Simulation summary

HfZrMoTiO₈ in P222, No. 16, under uniaxial strain of -0.8% in the [010] direction / r2SCAN / largest on-site spin moment: 1.194 μ_B / strain-induced change in total energy: 0.662 meV per atom / uniaxial stress (tension positive): -2.552 GPa
Fe₆PtNi₂ in P3̄m1, No. 164 / r2SCAN / N(E) within ~0.2 eV of EF: 0.877 states/eV per atom / spin polarization near the Fermi level: -68.97 % / largest on-site spin moment: 2.948 μ_B
SnS in P21/m, on the lattice of SnSe / r²SCAN+rVV10 / theoretical Eg^dir: 1.235 eV; vs experiment: unstrained SnS (orthorhombic, Pnma): smallest direct gap = 1.3 eV (bulk)
TiWMn in I4mm, No. 107, -1% biaxial strain parallel to (110) / PBEsol / N(E) within ~0.2 eV of EF: 0.452 states/eV per atom / mean magnitude of the group velocity on the Fermi surface: 5.424 10⁵ m/s / strain-induced change in total energy: 3.263 meV per atom / avg. in-plane stress (+ = tension): -3.764 GPa
PdCu₂Te₆ in P3̄1m, No. 162, +1.5% equibiaxial strain in (0001), other strain components zero / r2SCAN / N(E) within ~0.2 eV of EF: 0.511 states/eV per atom / strain-induced change in total energy: 4.616 meV per atom / avg. in-plane stress (+ = tension): 2.122 GPa
Au₅Sn in R32, No. 155 / PBEsol (remark: doubtful: two programs disagree under PBEsol) / refractive index at a wavelength of 193 nm: 1.588
Rb₂AgBr₇ in I4/mmm, No. 139 / r2SCAN / formation energy per atom: -1.04 eV atom⁻¹
MgCd2Se3 in P3m1 / PBEsol / mean atomic volume: 27.5 Å³/atom
ordered Cd₀.₁₂₅Zn₀.₈₇₅O in P3m1, No. 156, -1% biaxial strain parallel to (112̄0) / PBEsol / mean atomic volume: 12.2 Å³/atom
MgScPt₄Si₂ in Amm2, No. 38 / PET-OMAD-S (machine-learned potential) / formation energy per atom: -0.99 eV atom⁻¹
C₁₂H₁₀O₂ in P2₁/c, No. 14 / r²SCAN+D4 / formation energy per atom: -0.01 eV atom⁻¹
ordered Ru₂Si₁.₅Ge₁.₅ in C222, No. 21 / r2SCAN / lattice constant a: 7.988 Å / lattice parameter b: 8.020 Å / unit-cell edge length c: 9.072 Å / mass density: 8.074 g/cm³ / nearest-neighbor distance averaged over all atoms: 2.372 Å